Simulation summary

[r2SCAN] Ag5Pd6V in Cmmm, #65: mean atomic volume = 15.8 Å³ per atom